Computed values

| crystal | space group | system | method | remark | result |
|---|---|---|---|---|---|
| 1T-titanium diselenide | P-3m1, trigonal | Y_Ti, site fraction 1/9 | r2SCAN+D3(BJ) | - | density of states within about 0.4 eV of the Fermi level 0.201 states/eV per atom |
| Sn4V6Zr | C2/m, monoclinic | neutral antisite vanadium on the Sn sublattice (10-fold site), periodic cell with 33 atoms | GGA-PBEsol | doubtful: it relaxed to a cell whose proportions differ from the given one's by over 8% | density of states within about 0.4 eV of the Fermi level 0.793 states/eV per atom |
| Ga5AlN3As3 | P3m1 | Zn substituting for Ga (site 5 of 5), 1 in 15 | r2SCAN meta-GGA | - | density of states within about 0.4 eV of the Fermi level 0.093 states/eV per atom |
| Ni3Si2Zr | P6/mmm, hexagonal | Hf_Zr, site fraction 1/6 | GGA-PBEsol | - | density of states within about 0.4 eV of the Fermi level 0.823 states/eV per atom; spin polarisation near the Fermi level -2.34 %; net spin moment of the cell 3.969 μB; largest spin moment on one atom 0.152 μB |